Computed values

LiAg2 in P2/m (+1.5% [010] uniaxial strain, lateral dimensions fixed) was studied in SevenNet-l3i5 (machine-learned potential), where its energy relative to the unstrained structure equals 0.892 meV per atom and its uniaxial stress (+ tensile, − compressive) equals 1.096 GPa.